Calculated properties

r2SCAN run on PtGeSb (space group P2₁/c) finished: interband ε2 (0.5 eV) = 3.2, interband ε2 (0.75 eV) = 14, interband ε2 (1 eV) = 23, interband ε2 (1.25 eV) = 22, interband ε2 (1.5 eV) = 21, interband ε2 (2 eV) = 20
r2SCAN run on BaSrZr₂O₆ (space group Cmmm) finished: electrons per atom (filled shells, Ba 5p) = 5.9, band centre from the valence band top (filled shells, Ba 5p) = -10.46 eV, electrons per atom (filled shells, Zr 4d) = 1.8, band centre from the valence band top (filled shells, Zr 4d) = -2.77 eV, electrons per atom (filled shells, O 2p) = 5.1, band centre from the valence band top (filled shells, O 2p) = -1.71 eV
r2SCAN run on Zr₂PdCu (space group Amm2) finished: resistivity times mean free path along worst axis = 24.5 ×10⁻¹⁶ Ω m²
r2SCAN run on Ni2Ir (space group Immm) finished: colour CIELAB (L*) = 86, colour CIELAB (a*) = 2, colour CIELAB (b*) = 0.00, colour CIELAB (C*) = 2